Computed values

formula; symmetry; case; functional; remark; result
intermetallic TiBi2 (1 0 0); Fddd; 7.2 Å film; r2SCAN; -; work function 4.28 eV
Sc6In2N (scandium indium nitride); Fm-3m; -; LDA; -; N(E) within ~0.2 eV of E_F 0.911 states/eV per atom
PbCN2; Pnma; sheet, 2 layers; HSE12s; -; calculated minimum direct energy gap 2.965 eV
RbPbAs (rubidium lead arsenide); P63mc; V_Rb^0, 24-atom cell, from the pure elements; r²SCAN+rVV10; -; formation energy 2.11 eV
intermetallic Zr5Zn (1 1 0); P4/mmm; 6.7 Å film; r2SCAN; -; surface energy σ 1.57 J m⁻²
intermetallic La5GdPtMg2; Amm2; -; PBEsol; -; ΔH_f -0.27 eV/atom
ordered In0.2Ga0.4Al0.4P (1 0 0); I-4m2; 7.8 Å film; r²SCAN+D3(BJ); -; electron affinity χ 4.20 eV
intermetallic Ag2PdCd; P4/mmm; -; OFR2; doubtful: it includes the strain energy of another functional's geometry; E_mix (ref. Ag3Cd and Pd3Cd, both Pm-3m) -78.09 meV/atom
ordered ZnS0.2Se0.4Te0.4 (1 0 0); I-4m2; 6.1 Å film; LDA; -; IP 5.40 eV
intermetallic Yb5Au3; I4/mcm; Au_i^0, 32-atom cell, Yb-rich; HSE06; doubtful: it includes the strain energy of another functional's geometry; formation energy 2.09 eV
Ga2SeTe2; Cc; As_Se, 1 in 6; LDA; doubtful: it includes the strain energy of another functional's geometry; ΔE_sub 1.53 eV
intermetallic Zn2Ag3; C2/m; -; HSE06; -; calculated band-gap energy 0.00 eV